At the r2SCAN+rVV10//rev-vdW-DF2 level, the reaction Me-amd* → CH3NC(CH2)NCH3* + H* on Al/Cu-terminated θ-CuAl2(101) (Me-amd: N,N'-dimethylacetamidinate) (remark: the same calculation in rev-vdW-DF2 missed its lab check) shows an activation barrier relative to the adsorbed reactant of 1.20 eV. According to RPBE//rev-vdW-DF2, the reaction Co(iPr-amd)2* → Co(iPr-amd)* + iPr-amd* on Co/Si-terminated CoSi(100) precovered with 10.2 H per nm² (1.56 nm² cell, iPr-amd: N,N'-diisopropylacetamidinate) (remark: close to its periodic image, so may depend on the cell's size; only an estimate, as no saddle converged; may be bound too weakly, as this method favours another spin; the reactant is unbound in this method, so this means little; the top lies below the separated reactants or products) has an activation barrier relative to the adsorbed reactant of -0.69 eV. At the r2SCAN+rVV10//rev-vdW-DF2 level, the loss of one H atom from adsorbed CH3CH(CH3)OH to the Ru(0001) surface, leaving CH3CH(CH2)OH* and H*, at a CO precoverage of 9.8 per nm² (simulation cell of 1.02 nm² in the surface plane) (remark: the same calculation in rev-vdW-DF2 missed its lab check on clean surfaces' barriers) shows an activation barrier relative to the adsorbed reactant of 1.00 eV and a ΔETS relative to the clean surface (gas-phase reference for both) of 0.29 eV. At the RPBE//rev-vdW-DF2 level, the reaction CH3NC* → CH2NC* + H* on Al/Ru-terminated RuAl(110) shows an activation barrier relative to the adsorbed reactant of 1.16 eV. According to optB88-vdW//rev-vdW-DF2, the CH3CH2I* → C2H5* + I* step on an Rh(111) slab with 2.5 Me-amd per nm² already adsorbed (1.57 nm² cell, Me-amd: N,N'-dimethylacetamidinate) (remark: the same calculation in rev-vdW-DF2 missed its lab check on clean surfaces' barriers) has an activation barrier relative to the adsorbed reactant of 0.38 eV and an activation energy of the reverse reaction from the separately adsorbed products of 1.89 eV. At the RPBE//rev-vdW-DF2 level, WOCl4(a) → WOCl3(a) + Cl(a) on Si-terminated t-WSi2(112) predosed to a coverage of 12.1 O atoms/nm² (simulation cell of 1.24 nm² in the surface plane) (remark: the surface itself rearranges; it may split as it lands; the barrier may be far too high, as the path may not begin at the reactant's lowest pose; the layer rearranges into a higher form than its reference, and a lower one may exist; may include a further rebuilding of the surface; a lower path, on which other bonds change too, may exist) shows an activation barrier relative to the adsorbed reactant of 2.37 eV. According to RPBE//rev-vdW-DF2, cleavage of hydrogen from surface-bound HCN, with CN and H both staying adsorbed, on NiAl(100) terminated by aluminum has an activation barrier relative to the adsorbed reactant of 1.18 eV and a transition-state level on the energy profile, with the gas-phase reactant as zero of -0.54 eV. According to RPBE//rev-vdW-DF2, the reaction Ti(CH3CH(CH3)O)* → Ti* + CH3CH(CH3)O* on Si/Ti-terminated C54-TiSi2(131) (axes a < b < c) has an activation barrier relative to the adsorbed reactant of 0.57 eV. At the optB88-vdW//rev-vdW-DF2 level, the elementary step Ta(CH3O)4(NH)* → Ta(CH3OH)(CH3O)3N* on the N termination of ε-TaN(10-11) (remark: the same calculation in rev-vdW-DF2 missed its lab check) shows an activation barrier relative to the adsorbed reactant of 1.28 eV. At the optB88-vdW//rev-vdW-DF2 level, Br transfer from adsorbed SiBr2I to the Mo/Si-terminated tetragonal MoSi2(110) surface to give SiBrI* and Br* (remark: the same calculation in rev-vdW-DF2 missed its lab check) shows an activation barrier relative to the adsorbed reactant of 0.06 eV. At the RPBE//rev-vdW-DF2 level, the reaction H2* → 2 H* on Ir(211) precovered with 2.2 hfac per nm² (1.82 nm² cell, hfac: hexafluoroacetylacetonate) (remark: it may split as it lands; the saddle is mainly another motion than the bond's breaking) shows an activation barrier relative to the adsorbed reactant of 0.18 eV. At the optB88-vdW//rev-vdW-DF2 level, the dissociation of adsorbed BH3 into adsorbed BH2 and H on Br-precovered Mo(321) (7.2 Br atoms per nm²) (simulation cell of 1.11 nm² in the surface plane) (remark: the same calculation in rev-vdW-DF2 missed its lab check on clean surfaces' barriers) shows an activation barrier relative to the adsorbed reactant of 0.06 eV, an activation energy of the reverse reaction from the separately adsorbed products of 0.53 eV and a ΔETS relative to the clean surface (gas-phase reference for both) of 0.47 eV. At the RPBE//rev-vdW-DF2 level, the reaction ScI2* → ScI* + I* on Sc/Si-terminated ScSi(010) (axes c < a < b) shows an activation barrier relative to the adsorbed reactant of 0.92 eV. At the RPBE//rev-vdW-DF2 level, the reaction SiN(CH3)2* → N(CH3)2* + Si* on Ru/Si-terminated CsCl-type RuSi(110) precovered with 14.4 Si per nm² (simulation cell of 0.97 nm² in the surface plane) (remark: the surface itself rearranges) shows an activation barrier relative to the adsorbed reactant of 0.82 eV and a ΔETS relative to the clean surface (gas-phase reference for both) of 0.14 eV. At the RPBE//rev-vdW-DF2 level, the reaction Hf(cyclo[C(CH2)CHCHCHCH])(MeCp)* → Hf(MeCp)* + cyclo[C(CH2)CHCHCHCH]* on Si-terminated HfSi(210) (axes b < c < a) (remark: an adsorbate's ring lies on the surface, and has nearly left its metal) shows an activation barrier relative to the adsorbed reactant of 0.64 eV. According to r2SCAN+rVV10//rev-vdW-DF2, Hf(NH3)Br3* → Hf(NH2)Br3* + H* on Hf/N-terminated HfN(100) (remark: the same calculation in rev-vdW-DF2 missed its lab check; the barrier may be too low, as DFT didn't follow the whole path) has an activation barrier relative to the adsorbed reactant of 0.28 eV. At the RPBE//rev-vdW-DF2 level, F elimination from adsorbed SiH2F2 to adsorbed SiH2F on Si-terminated ZrSi2(021) (lattice axes c < a < b) (remark: DFT didn't follow the whole path; the reactant is unbound in this method, so this means little) shows an activation barrier relative to the adsorbed reactant of 0.62 eV. According to rev-vdW-DF2, the reaction Ni(CH2CHCH2)(Cp)* → Ni(cyclo[CCHCHCHCH])(CH2CHCH2)* + H* on Ni-terminated δ-Ni2Si(100) (axes b < a < c) precovered with 3.8 Cl per nm² (simulation cell of 1.05 nm² in the surface plane) (remark: this method missed its lab check on clean surfaces' barriers; the layer rearranges into a higher form than its reference, and a lower one may exist) has an activation barrier relative to the adsorbed reactant of 1.30 eV and a transition-state level on the energy profile, with the gas-phase reactant as zero of -1.03 eV. At the rev-vdW-DF2 level, the reaction PtCl2(CO)2* → PtCl2(CO)* + CO* on Si-terminated PtSi(011) (axes b < a < c) precovered with 15.8 Si per nm² (simulation cell of 1.58 nm² in the surface plane) (remark: this method missed its lab check on clean surfaces' barriers; the surface itself rearranges; an adsorbed state may be short-lived; the search may have missed a lower arrangement of the layer; only an estimate, as no saddle converged) shows an activation barrier relative to the adsorbed reactant of 0.47 eV. At the rev-vdW-DF2 level, the reaction Mo(CO)2* → Mo(CO)* + CO* on Si-terminated Mo5Si3(110) (remark: this method missed its lab check; only an estimate, as no saddle converged) shows an activation barrier relative to the adsorbed reactant of 0.67 eV. At the rev-vdW-DF2 level, the elementary step Si2H6* → SiH3SiH2* + H* on the EtCp-precovered (3.4 per nm²) Si-terminated CoSi2(111) surface (simulation cell of 1.49 nm² in the surface plane) (remark: this method missed its lab check on clean surfaces' barriers; the layer has a lower arrangement that the search missed; the barrier may be too high, as the path starts above the reactants' lowest state; a lower path may have been missed) shows an activation barrier relative to the adsorbed reactant of 2.21 eV and a transition-state level on the energy profile, with the gas-phase reactant as zero of 1.85 eV. According to optB88-vdW//rev-vdW-DF2, the reaction CH4* → CH3* + H* on Si-terminated NiSi2(111) precovered with 5.2 CH3 per nm² (1.15 nm² cell) (remark: the same calculation in rev-vdW-DF2 missed its lab check on clean surfaces' barriers) has an activation barrier relative to the adsorbed reactant of 1.83 eV, an activation energy of the reverse reaction from the separately adsorbed products of 1.90 eV, a transition-state level on the energy profile, with the gas-phase reactant as zero of 1.62 eV and a ΔETS relative to the clean surface (gas-phase reference for both) of 0.06 eV. According to r2SCAN+rVV10//rev-vdW-DF2, the reaction CHCHCCHCHCHC* → CHCCHCHCHC* + CH* on Ni/Si-terminated NiSi(010) (axes b < a < c) (remark: the same calculation in rev-vdW-DF2 missed its lab check; the surface itself rearranges; the barrier may be too low, as DFT didn't follow the whole path) has an activation barrier relative to the adsorbed reactant of 1.44 eV. According to r2SCAN+rVV10//rev-vdW-DF2, the reaction CH3NCH2* → CH3NCH* + H* on Pt(111) (remark: the same calculation in rev-vdW-DF2 missed its lab check) has an activation barrier relative to the adsorbed reactant of 0.70 eV and a transition-state level on the energy profile, with the gas-phase reactant as zero of -1.29 eV. At the rev-vdW-DF2 level, the surface reaction SiH4_ad → SiH3_ad + H_ad on Si-terminated TaSi2(10-12) in the presence of 9.2 coadsorbed Cl per nm² (simulation cell of 1.53 nm² in the surface plane) (remark: this method missed its lab check on clean surfaces' barriers; the surface itself rearranges; an adsorbed state may be short-lived; the layer has a lower arrangement that the search missed; the layer rearranges into a higher form than its reference, and a lower one may exist; may include a further rebuilding of the surface; the layer is metastable) shows an activation barrier relative to the adsorbed reactant of 0.96 eV. At the optB88-vdW//rev-vdW-DF2 level, Cl loss from adsorbed Al(CH3)2Cl to give Al(CH3)2* and Cl* on Al/Sc-terminated Al3Sc(111) with 16.4 atoms/nm² of predeposited Al (simulation cell of 1.16 nm² in the surface plane) (remark: the same calculation in rev-vdW-DF2 missed its lab check on clean surfaces' barriers; the surface itself rearranges; an adsorbed state may be short-lived) shows an activation barrier relative to the adsorbed reactant of 0.37 eV.